According to r2SCAN, TiNiRhCu (space group Pmmm) has an ε″ (interband, 3 eV) of 22 and an ε″ (interband, 5 eV) of 8.1. At the r2SCAN level, NiCuAu6 (space group I4/mmm) shows an ε″ (interband, 0.5 eV) of 28, an ε″ (interband, 0.75 eV) of 20, an ε″ (interband, 1 eV) of 36, an ε″ (interband, 1.25 eV) of 33, an ε″ (interband, 1.5 eV) of 22 and an ε″ (interband, 2 eV) of 12.